{"formula": "tetragonal VNb2", "sg": "I4/mmm", "case": "with the lattice vectors of VW2", "xc": "DFT-LDA", "computed VBM–CBM gap [eV]": 0.00}
{"formula": "cubic CaGeF6", "sg": "Fm-3m", "xc": "PBE0-1/3", "computed VBM–CBM gap [eV]": 10.58}
{"formula": "InGa3P3As", "sg": "R3m", "case": "-1.5% biaxial strain in the (0001) plane", "xc": "LAK", "computed VBM–CBM gap [eV]": 1.21}
{"formula": "rhombohedral KRhTe2", "sg": "R-3m", "xc": "M06-HF", "computed VBM–CBM gap [eV]": 5.39}
{"formula": "orthorhombic ordered Al0.6Ga0.4P0.2As0.8", "sg": "Imm2", "case": "pressure: 2 GPa", "xc": "HSE12", "computed VBM–CBM gap [eV]": 2.24}
{"formula": "trigonal InAl2N3", "sg": "P3m1", "xc": "HSE06 hybrid DFT", "computed VBM–CBM gap [eV]": 2.22}
{"formula": "monoclinic ZrTeS4", "sg": "P2/m", "xc": "PBE0", "computed VBM–CBM gap [eV]": 2.17}
{"formula": "trigonal In2Al4P3As3", "sg": "P3m1", "xc": "DFT-LDA", "computed VBM–CBM gap [eV]": 1.24}